Computed values

| Formula | Space group | Case | Functional | Average nearest-neighbor distance [Å] | Shortest O–X distance (X in the first shell) [Å] | Distance from oxygen to the furthest atom in its first coordination sphere [Å] |
|---|---|---|---|---|---|---|
| HfTi$_2$N$_2$O | I4mm, tetragonal | -4.5% biaxial strain in the (001) plane, other dimensions held | DFT (LDA) | 2.031 | 2.066 | 2.230 |